YScAlN₃ in C2/c, #15 was studied in r2SCAN meta-GGA, where its volume equals 12 Å³ per atom.

Within PET-OMat-S (machine-learned potential), a neutral C vacancy (next to 2 Mo, 1 Nb and 3 Zr) in Zr2NbMoC4 in C2/m (32-atom cell, from the pure elements) is found to have an E_form of 0.1 eV.

A neutral interstitial Li atom in SrMgSe₂ in R-3m, #166 (-1.5% biaxial strain in the (0001) plane (cubic {111}), 28-atom supercell) was studied in DFT (PBE), where its calculated widest gap in the density of states around E_F equals 2.394 eV and its calculated gap between the highest occupied and lowest unoccupied levels equals 0.000 eV.

Within optB86b-vdW, a W-for-Mo substitution (site 2 of 2) in δ-molybdenum mononitride in P6₃mc, #186 (site fraction 1/16) is found to have a mean density of states in a window of roughly ±0.4 eV centred on E_F of 0.391 states/eV per atom.